Computed values

[r2SCAN] Ge3Se2S [No. 12]: solar-weighted absorptance of an optically thick sample = 36 %, visible transmittance T_vis at a film thickness of 10 nm = 6 %, spectral width of the hyperbolic regime = 0.00 eV, avg. Im ε_inter for λ from 800 to 2500 nm = 25
[r2SCAN+U+rVV10] MnAgRb2Br5 [No. 36]: net magnetic moment μ = 0.00 Bohr magnetons per atom
[r2SCAN+rVV10] Sn2OF2 [No. 12]: mean Bader charge on tin atoms = 1.48 e, mean Bader charge on oxygen atoms = -1.31 e, mean Bader charge on fluorine atoms = -0.82 e
[r2SCAN] Ir2NbTa5 [No. 115]: V/N = 17.0 A^3/atom
[r2SCAN+rVV10] BiEuCa2Na3Sb2 [No. 38]: electron effective mass mn* (density of states) = 0.25 m₀, electron effective density of states (Nc) at 300 K = 3.2e+18 per cm³, CB1–CB2 separation within the CBM spin channel = 0.24 eV, energy of the opposite-spin conduction band minimum above the CBM = 0.25 eV, effective mass of holes = 8.5 m₀, effective hole mass for density of states calculations = 5.6 m₀
[r2SCAN] Zn15Ag2Y2 [No. 166]: Im ε_inter at ħω = 3 eV = 18, Im ε_inter at ħω = 5 eV = 6.1
[r2SCAN] AlZrHf2N [No. 63]: ħω_p = 3.91 eV, root-mean-square Fermi velocity = 4.61 ×10⁵ m/s, interconnect figure of merit ρλ = 15.6 ×10⁻¹⁶ Ω m², minimum plasma energy ħω_p = 1.88 eV, largest intraband plasma frequency = 5.67 eV, resistivity scaling figure of merit ρλ for the best axis = 8.06 ×10⁻¹⁶ Ω m²
[r2SCAN+U] γ-V2LiO5: G-modulus = 36.0 GPa, modulus of elasticity = 93.0 GPa, Poisson ratio = 0.29, calculated density = 3.39 g/cm^3, inverse volume compressibility = 68.6 GPa, universal anisotropic index = 1.2